First-principles data

Calculations on neutral rhodium on the lanthanum site (Rh(La)) in MgLaRh₄ (space group #216) (24-atom supercell, referenced to the pure elements) with PBEsol yield a defect formation energy of 2.88 eV. With LDA, we obtain for W₃Cr (space group #225) a lowest optical phonon at the zone centre (negative if imaginary) of 174.8 cm⁻¹. Calculations on the BaY₃Ru(101̄0) surface (space group #194) (13.4-Å-thick slab) with r2SCAN yield a work function of 2.69 eV. Calculations on Al substituting for Sn (site 2 of 2) in SnF3 (space group Fm-3m) (1 in 8) with LDA (remark: doubtful) yield a net spin moment of the cell of 0.004 μB and a largest spin moment on one atom of 0.002 μB. With r2SCAN, we obtain for Sc₆Sn₂O (space group #225) a lattice constant a of 8.948 Å. With vdW-DF3-opt2, we obtain for titanium on the tantalum site (Ti(Ta)) in Ta₂Ir₂Au (space group #127) (dopant: Ti, 8.33%) a density of states within about 0.4 eV of the Fermi level of 0.617 states/eV per atom. Calculations on SnAt₂ (space group #186) with rVV10 yield a mean electron mass of 0.17 electron masses. With HISS, we obtain for iridium on the tantalum site (Ir(Ta)) in Ba₂LaTaO₆ (space group #148) (sublattice concentration 1/4) a theoretical widest gap near the Fermi level of 2.427 eV, a theoretical gap between filled and empty levels of 2.160 eV, a net spin moment of the cell of 2 μB and a largest spin moment on one atom of 1.160 μB. With r2SCAN, we obtain for the Ca₄AlSn₃(101) surface (space group #140) (10.6-Å-thick slab) a surface energy of 0.80 J/m². Calculations on PbTe₂ (space group #58) with rev-vdW-DF2 yield an energy of formation of -0.17 eV per atom. Calculations on the TiSiO₄(101̄0) surface (space group #186) (4.8-Å-thick slab) with r2SCAN yield a surface energy of 1.34 J/m². With r2SCAN+D3(BJ)-ATM, we obtain for a neutral cadmium-site vacancy (V(Cd)) in CdSnWO₆ (space group #102) (36-atom supercell, referenced to the pure elements) a defect formation energy of 5.75 eV. Calculations on a neutral palladium-site vacancy (V(Pd)) (site 1 of 2) in ScHfPd₆ (space group #194) (32-atom supercell, referenced to the pure elements) with HSE06 (remark: doubtful: it includes the strain energy of another functional's geometry) yield a defect formation energy of 2.11 eV. With TASK, we obtain for ordered Sn₁.₅Si₁.₅N₄ (space group #6) (remark: doubtful) a hole mass (harmonic mean over directions) of 2.240 m_e. Calculations on the (111) surface of ceria (CeO2) (space group Fm-3m) (15.6 Å film) with r2SCAN+SOC yield an electron affinity of 4.49 eV. When CeO2 (Fm-3m) is measured, the electron affinity is 4 eV (from conduction band minimum versus vacuum). Calculations on a neutral strontium-site vacancy (V(Sr)) in Sr₂LuWO₆ (space group #12) (cell size N_atoms = 30) with r2SCAN yield a mean outward shift of the defect site's first shell of neighbours of 0.223 Å and a largest shift of a host atom of 0.267 Å. Calculations on Mg4Ga2N (space group I41/amd) with BEEF-vdW yield a density of states within about 0.4 eV of the Fermi level of 0.162 states/eV per atom. With r2SCAN+SOC, we obtain for Au₃InSb₂ (space group #139) (remark: doubtful: it includes the strain energy of another functional's geometry) an energy of formation of -0.09 eV per atom. With HISS, we obtain for Sr2YO3 (space group C2/m) a density of states within about 0.4 eV of the Fermi level of 0.200 states/eV per atom. Calculations on ordered ZnSn₀.₇₅Si₀.₂₅P₂ (space group #5) with vdW-DF-cx (remark: doubtful: it includes the strain energy of another functional's geometry) yield an energy of mixing from ZnSnP2 and ZnSiP2 in the I-42d structure of 12.32 meV/atom. Calculations on nickel on the iron site (Ni(Fe)) (site 2 of 2) in MnFe₃Al₄ (space group #123) (sublattice concentration 1/12) with MACE-MPA-0 (machine-learned potential) yield a substitution energy of -0.73 eV. With r2SCAN, we obtain for germanium on the arsenic site (Ge(As)) (site 2 of 3) in In₆N₂PAs₃ (space group #1) (sublattice concentration 1/6) a substitution energy of 1.18 eV. With LDA, we obtain for Y₃Sc₂InN₆ (space group #12) (remark: doubtful: it includes the strain energy of another functional's geometry) an energy of formation of -1.81 eV per atom. Calculations on Ca₂MgCoS₄ (space group #25) with PBEsol yield a density of states within about 0.4 eV of the Fermi level of 0.474 states/eV per atom, a spin polarisation near the Fermi level of -43.55 %, a largest spin moment on one atom of 0.838 μB and an energy of mixing from CaMgS2 and CaCoS2 in the Pmmn structure of 97.42 meV/atom. With HSE06, we obtain for the (11-20) surface of Co3PdNi2 (space group P3m1) (6.3 Å film) (remark: doubtful: it includes the strain energy of another functional's geometry) a surface energy of 1.21 J/m². With PBEsol, we obtain for ordered Ge₁.₅Si₁.₅C₄ (space group #160) a bulk modulus of 212 GPa. Calculations on the MnRhCoGa(110) surface (space group #216) (4.1-Å-thick slab) with HSE06 yield a net moment of 1.49 μB per atom. With r2SCAN, we obtain for a neutral H interstitial in CdIn2GeO6 (space group R3) (40-atom cell, from the pure elements) a defect formation energy of 0.91 eV. With r2SCAN, we obtain for Ba₂SrSi₃O₉ (space group #166) a hole mass (harmonic mean over directions) of 1.874 m_e and an energy of mixing from BaSiO3 and SrSiO3 in the R-3m structure of 12.55 meV/atom. Calculations on the Y₂ScAlO₆(112̄0) surface (space group #148) (8.2-Å-thick slab) with PBEsol yield a theoretical smallest direct gap of 3.721 eV. Calculations on a neutral hafnium-site vacancy (V(Hf)) in HfIr₂In (space group #139) (cell size N_atoms = 32) with r2SCAN yield a mean outward shift of the defect site's first shell of neighbours of -0.028 Å and a largest shift of a host atom of 0.180 Å. With HSE06, we obtain for the AuSb(001) surface (space group #62) (11.2-Å-thick slab) a work function of 4.83 eV.